First-principles data

| formula | space group | method | remark | E<sub>ads</sub>(N) from RPBE [eV] |
|---|---|---|---|---|
| Ba<sub>5</sub>Zn<sub>3</sub>O(001) surface | P4/mmm, #123 | RPBE | relaxed again to a volume 11% larger than its try's | -0.56 |
| ScTaMn<sub>2</sub>Ni<sub>8</sub>(100) surface | P-4m2, #115 | RPBE | - | -0.95 |